First-principles data

[LAK with a full core hole on r²SCAN geometries] non-crystalline InGaZnO4, O atom (neighbours Zn at 1.94 Å (which has 4 O), Zn at 1.95 Å (4 O), Zn at 2.06 Å (5 O), In at 2.51 Å (6 O); 3.32 Å from the defect) at an O vacancy (charge 0; the missing O was bonded to 2 In and 2 Zn; nearest metals In at 1.7 Å, Zn at 1.8 Å, In at 2.4 Å, Ga at 3.0 Å and Zn at 3.5 Å), 1 eV broadening, energy scale calibrated to ZnO's measured peak (remark: such values missed their lab check; a learned potential made the glass; includes a lasting rearrangement of the glass): oxygen K-edge XAS onset (0.25 Mb cross-section threshold) = 531.38 eV, center of gravity of the O K-edge absorption from 528 to 548 eV = 538.10 eV, E_peak (O K-edge XAS, peak 1 of 2) = 532.8 eV, position of the 2nd of 2 oxygen K-edge absorption peaks = 536.5 eV